First-principles data

With DFT-PBEsol, we obtain for Sr₃MgZr₄(AsO₄)₈ (space group Cm, no. 8) a net magnetic moment μ of 0.00 Bohr magnetons per atom.